Calculated properties

Ga7AlAs8 [F-43m], arsenic-site carbon (C_As), ordered alloy, 16e Wyckoff site, mixed Al1Ga3 coordination shell, average bond length 2.45 Å by HSE06 hybrid DFT → dNN(C–Al) at q = -1 2.02 Å, off-center displacement of C (charge state -1) 0.03 Å